DFT results

Within RPBE//rev-vdW-DF2, the reaction Ru(acac)2(CO)2* + H* → Ru(acac)(CO)2* + Hacac* on Ru(10-11) (Hacac: acetylacetone (enol), acac: acetylacetonate) (remark: this method puts whole depositions too far uphill) is found to have a reaction energy (each species adsorbed separately) of -0.89 eV.